First-principles data

L12 MnNi₃ (Pm3̄m), Pb at the Mn position, substitution level 1/8 by DFT-PBEsol (remark: doubtful) → energy of substitution 1.2 eV